Computed values

With r²SCAN, we obtain for MoZn2O4 [C2/c, No. 15] (-1.2% uniaxial strain along [010]) (remark: doubtful) an electron effective mass m* of 0.53 mₑ.

With r²SCAN, we obtain for FeZrF6 [P4/mmm] (P4/mmm order with 33% unlike pairs) a net magnetic moment μ of 0.53 μ_B/atom.

Calculations on HfCa6S8 [Fm-3m, No. 225] (-1.5% uniaxial strain along [111]) with HSE06 yield a unit-cell parameter a of 11.29 Å, a density of 3.123 g/cc, an average nearest-neighbour interatomic distance of 2.702 Å, a minimum first-shell distance around S of 2.568 Å, a distance from S to its farthest first-shell neighbor of 2.840 Å and a ⟨ε_⊥⟩ of 0.388 %.

Calculations on AlZr2O5 [Cmcm, No. 63] with LDA yield a computed band gap of 0.00 eV.